Simulation summary

Within HSE06 hybrid DFT, Mg1 Pb2 [Pnma, no. 62] is found to have a density of electronic states g(E) within roughly 0.4 eV on either side of the Fermi level of 0.417 states/eV per atom.
Within HSE06 hybrid DFT, Bi1 Rh1 Se1 [P213, no. 198] (+3% biaxial strain in the (111) plane) is found to have a calculated Eg^dir of 0.945 eV, a strain-induced change in total energy of 22.01 meV per atom and an average in-plane normal stress (+ tensile, − compressive) of 5.518 GPa.